Computed values

r²SCAN gives interstitial chlorine in ZrSiO4 (I41/amd, No. 141) a Cl–O nearest-neighbour bond length for charge +4 of 1.51 Å, a Cl–O nearest-neighbour bond length for charge +3 of 1.59 Å, a Cl–O nearest-neighbour bond length for charge +1 of 1.85 Å, a Cl–Si nearest-neighbour bond length for charge -1 of 2.24 Å and a Cl–Si nearest-neighbour bond length for charge -2 of 2.17 Å.